Computed values

DSH+SOC gives CuC2NH2Br (space group P-1) ((010) plane strained biaxially by +1.2%) a theoretical electronic band gap of 3.55 eV.

r2SCAN+D3(BJ)+SOC gives CaZnAl2 (space group R-3m) a theoretical electronic band gap of 0.00 eV.

vdW-DF-cx predicts that AgCu2PSe4 (space group I-42m) has a theoretical electronic band gap of 0.00 eV.

revM11 predicts that YScIn2N4 (space group P4/mmm) ((001) plane strained biaxially by +2.4%) (remark: doubtful) has a theoretical electronic band gap of 5.32 eV.

PBEsol+SOC predicts that Cd2PdCuP2 (space group P-6m2) has a theoretical electronic band gap of 0.00 eV.

WC predicts that LiTiPtAl (space group F-43m) has a theoretical electronic band gap of 1.00 eV.

DD-RSH-CAM predicts that LaAgCdSb2 (space group P3m1) has a theoretical electronic band gap of 0.37 eV.

PBEsol predicts that ordered Ba0.5Sr0.5NbO3 (space group Fm-3m) (under 5 GPa pressure) has a theoretical electronic band gap of 0.00 eV.

HSE06 gives Zr4PdZn (space group P4/mmm) a theoretical electronic band gap of 0.00 eV.

r2SCAN predicts that SrNiSnN (space group P4/nmm) has a theoretical electronic band gap of 0.00 eV.

HSE06 gives Mg2NbPd3 (space group P4/mmm) ((100) plane strained biaxially by +2%) a theoretical electronic band gap of 0.00 eV.

HSE06 predicts that ZrMoCN (space group P-6) has a theoretical electronic band gap of 0.00 eV.

HISS gives SrZn5 (space group P6/mmm) a theoretical electronic band gap of 0.00 eV.

GLLB-SC predicts that LiZnSb (space group F-43m) has a theoretical electronic band gap of 1.22 eV.

r2SCAN+rVV10 gives LuFeNO (space group P4/mmm) (remark: doubtful: the run may have ended in a false, metastable or unconverged electronic or spin state) a theoretical electronic band gap of 0.00 eV.

HSE06 predicts that Sr2Hf2ZrO8 (space group C2/m) has a theoretical electronic band gap of 5.73 eV.

HSE06 gives CrNbC2 (space group Pmm2) a theoretical electronic band gap of 0.00 eV.

r2SCAN gives Na2Bi2O2SSe (space group P4mm) (+0.75% [001] uniaxial strain) a theoretical electronic band gap of 1.27 eV.

HSE06 predicts that PbPtO4 (space group Cmmm) (on the lattice of SnPtO4) (remark: doubtful) has a theoretical electronic band gap of 0.52 eV.

HSE06 gives ZrNb3C2N2 (space group P3m1) a theoretical electronic band gap of 0.00 eV.

mBEEF gives Hf2WGa3 (space group R-3m) (cell parameters taken from Hf2WAl3) a theoretical electronic band gap of 0.00 eV.

HISS+SOC gives Sc2PbSnO6 (space group R3) a theoretical electronic band gap of 3.91 eV.

HISS predicts that InScAl6N8 (space group P3m1) has a theoretical electronic band gap of 3.26 eV.

HSE06 gives Ba2Y2Ag2S4TeSe (space group Amm2) a theoretical electronic band gap of 1.88 eV.

rev-vdW-DF2 gives BrF5 (space group Cmc2_1) (under 3 GPa pressure) a theoretical electronic band gap of 3.51 eV.

HSE06 gives Fe6Sn3SiGe2 (space group Immm) a theoretical electronic band gap of 0.00 eV.

DD-RSH-CAM+SOC gives Li2CdSiSe2STe (space group Cm) a theoretical electronic band gap of 2.98 eV.

r2SCAN predicts that Ti4Pt (space group R-3m) has a theoretical electronic band gap of 0.00 eV.

HSE06 predicts that ordered InAsS0.5Te2.5 (space group R3m) has a theoretical electronic band gap of 0.48 eV.

GW (G₀W₀@r2SCAN) gives FeRu3Ga12 (space group Amm2) ((001)-plane biaxial strain: +3.6%, cell clamped out of plane) a theoretical electronic band gap of 0.52 eV.

LDA predicts that ordered TiSiTe0.5Se0.5 (space group P4mm) (cell parameters taken from Zr2Si2TeSe) has a theoretical electronic band gap of 0.00 eV.

HSE06 predicts that Cd3Sc3Sb3SeS2 (space group Cm) (on the lattice of Cd3Sc3As3SeS2) has a theoretical electronic band gap of 0.71 eV.